r²SCAN+rVV10 predicts that BaHAt (space group P4/nmm) has a volume of 30.0 Å³/atom.

PBE gives As2O3 (space group Fd-3m) a magnetic moment of 0.00 μB/atom.

HSE06 predicts that orthorhombic MoBi2O6 has a theoretical band gap of 3.11 eV. When it is measured, the optical gap is 2.72 eV (direct transition assumed, diffuse reflectance Tauc plot).

r2SCAN predicts that CdNa2GeO4 (space group I-42m) has a magnetic moment of 0.00 μB/atom.

PBE gives Sr3As2 (space group P-3m1) a formation energy of -1.10 eV/atom. In experiments on Sr3As2 (phase not stated), the formation enthalpy is -147.3 kcal/mol (298 K).

optB86b-vdW predicts that ScOCl (space group Pmmn) has a volume of 18.5 Å³/atom.

r²SCAN+U gives Li2Fe4O7 (space group P1) a theoretical band gap of 2.18 eV.

r²SCAN+U fit to orders gives CoLaO3 (space group P-1) (transition: Curie) a mean-field Curie temperature by the fit to orders of 384 K, a Curie-Weiss temperature by the fit to orders of 384 K, a magnon bandwidth by the fit to orders of 71 meV and a spin-wave stiffness by the fit to orders of 318 meV Å². Experiment gives CoLaO3 (R-3c) a Curie-Weiss temperature of -310 K (magnetic susceptibility).

r2SCAN predicts that Fe2O3 (space group C2/m) has a density of 4.86 g/cm³, an energy above competing phases of 184 meV/atom and a cohesive energy of 5.07 eV/atom. In experiments on Fe2O3 (R-3c), the cohesive energy is 2404.3 kJ/mol (standard enthalpy of atomisation at 298 K). In experiments on Fe2O3 (hematite, R-3c), the density is 5.2 g/cm³ (298 K).

HSE06 gives UO5Se (space group P2_1/m) a theoretical band gap of 4.13 eV.

PBE predicts that hexagonal Cr2N has a largest atomic moment of 0.91 μB, a magnetisation of 0.00 T, a size of the spin polarisation at Fermi level of 0.0 % and a lead of parallel spins over the best other order of -6 meV per magnetic atom.

r²SCAN+U predicts that Fe2CdO4 (space group R3m) has a largest atomic moment of 3.94 μB, a magnetisation of 0.70 T and a lead of parallel spins over the best other order of -101 meV per magnetic atom.